DFT results

We ran r2SCAN+rVV10 on a neutral Te atom on As's site in clean GaAs(111)B-2×2 (1.66 nm² cell) (remark: this method missed its lab check) and found that its energy change on moving the substituent from the fifth atomic layer to an adatom's place (negative if favourable) is -0.50 eV, its segregation energy from the fifth atomic plane to a 3-fold site in the topmost plane (negative means favourable) is -0.67 eV and its energy of segregation to atomic layer 3 from atomic layer 5 (negative values favor segregation) is -0.14 eV.